{"formula": "Ta2NbN3 (tantalum niobium nitride)", "sg": "R32, No. 155", "case": "-1.6% isotropic strain within the (10-10) plane", "xc": "SevenNet-l3i5 (machine-learned potential)", "lowest optical phonon at the zone centre (negative if imaginary) [cm⁻¹]": 154.1}
{"formula": "RuO2", "sg": "P42/mnm", "xc": "DFT-LDA", "density of states within about 0.2 eV of the Fermi level [states/eV per atom]": 0.545}